First-principles data

Compound, Symmetry, Theory, Intensity reflection coefficient at 450 nm [%], Intensity reflection coefficient at 550 nm [%], Intensity reflection coefficient at 633 nm [%], Intensity reflection coefficient at 650 nm [%]
CuNa2Sb2, C2/m, r²SCAN+rVV10, 40, 34, 39, 39
InRh4Ca2As3, P-4m2, r²SCAN, 44, 53, 57, 58
NiLaP, P63/mmc, r²SCAN, 40, 42, 42, 42
SnAg2LaSi, I4mm, r²SCAN, 50, 50, 48, 47
ScHfFe2, P4/mmm, r²SCAN, 47, 52, 58, 59
Ba2GeSe, Cmcm, r²SCAN+rVV10, 31, 31, 28, 28
Zr3Rh5Si2, P4/mbm, r²SCAN, 50, 50, 48, 48
CuPtLa, P-6m2, r²SCAN, 51, 52, 46, 45
MoTi2Hf, Immm, r²SCAN, 54, 55, 52, 53
CaY2Al9, R-3m, r²SCAN, 64, 63, 68, 69
Sc4NSe2S, P2/m, r²SCAN, 25, 29, 36, 38
WCr2CuO8, Cmmm, r²SCAN+U, 21, 18, 22, 22
Ba3Pd4P4, Pmmm, r²SCAN, 35, 33, 32, 33
Zn6Pd5Ir, Cmmm, r²SCAN, 50, 53, 55, 55
ZnPtRuNb, I-4m2, r²SCAN, 56, 56, 56, 57
V2NiGa, P4/mmm, r²SCAN, 53, 53, 56, 56
AlMn4Mo, F-43m, r²SCAN, 56, 60, 58, 57
CaIrGe2, Cmcm, r²SCAN, 40, 47, 52, 54
Ga6Ce, P4/nbm, r²SCAN, 62, 61, 59, 58
VFeSe2, P-4m2, r²SCAN+rVV10, 38, 34, 30, 30
InCu2BaSe4, I-42m, r²SCAN+rVV10, 31, 26, 28, 27
Bi3AuBa3, Imm2, r²SCAN+rVV10, 42, 42, 45, 46
Pd4B, C2/c, r²SCAN, 51, 58, 62, 62
Hf2MnRh, P4/mmm, r²SCAN, 55, 55, 50, 51